At the r2SCAN level, Bi2TeO6 (space group Cmce) shows a 50th-percentile optical transition energy of 7.382 eV.
At the HSE12s level, trigonal Mg2SiO4 (space group P-3m1, no. 164) (uniaxially strained by -0.75% along [1-100]) shows a calculated smallest direct gap of 7.093 eV and a 50th-percentile optical transition energy of 14.85 eV. Experimentally, unstrained Mg2SiO4 (forsterite, Pnma) has a band gap of 8.7 eV (300 K, normal-incidence specular reflectance).